4H-S2Sn
functional: r2SCAN+D3(BJ)
volume: 23.0 Å³/atom

GeIr2PY in I4mm, tetragonal
functional: HSE06
theoretical band gap: 0.00 eV